Calculated properties

Task: estimate the r2SCANh result for Sr incorporated on the Ca sublattice in calcium peroxide (CaO$_2$) [C2/c] (1 of 18 replaced).
Answer: theoretical maximum bandgap in the neighbourhood of the Fermi energy 4.777 eV and theoretical energy separation between the highest filled and lowest empty states 4.777 eV